Task: estimate the DFT-HSE06 result for manganese at the titanium position (MnTi) in rutile TiO$_{2}$ (P4$_{2}$/mnm, no. 136) (charge +1, spin 2, about C1 symmetry, nucleus: Mn with 6 O at 1.86 to 1.96 Å, part of the defect and with the most spin) (remark: transition-metal guests' couplings missed their lab check; a lower, rearranged state exists; the orbital term is left out, and may be large).
Answer: isotropic ⁵⁵Mn HFC a$_{iso}$ -103 MHz and A$_{aniso}$(⁵⁵Mn) (A∥ = A$_{iso}$ + 2A_aniso) 2.41 MHz